With r2SCAN, we obtain for an isolated sheet of SnO a lowest optical phonon at the zone centre (negative if imaginary) of 112.8 cm⁻¹.

Calculations on AgNbWO6 in R3 with SevenNet-0 (machine-learned potential) yield a lowest optical phonon at the zone centre (negative if imaginary) of 30.67 cm⁻¹.

Calculations on PbSi5C6 in P3m1 with PET-MAD-S 1.6 (machine-learned potential) yield a lowest optical phonon at the zone centre (negative if imaginary) of 70.60 cm⁻¹.

Calculations on RuAl2 in P-3m1 with PBE (remark: doubtful: differences from other cells or methods may come from unequal k-meshes, smearings or other settings) yield a lowest optical phonon at the zone centre (negative if imaginary) of 168.6 cm⁻¹.

With PET-OMat-S (machine-learned potential), we obtain for Pr2V2O7 in Fd-3m a lowest optical phonon at the zone centre (negative if imaginary) of -197.2 cm⁻¹.

Calculations on wurtzite InSb with PBE+D3(BJ) yield a lowest optical phonon at the zone centre (negative if imaginary) of 26.29 cm⁻¹.

Calculations on Ti2MnOs in Fm-3m with SevenNet-0 (machine-learned potential) yield a lowest optical phonon at the zone centre (negative if imaginary) of 102.6 cm⁻¹.

Calculations on RbNiCl3 in P63/mmc (-1% biaxial strain in the (0001) plane) with PET-OMat-S (machine-learned potential) yield a lowest optical phonon at the zone centre (negative if imaginary) of 24.52 cm⁻¹.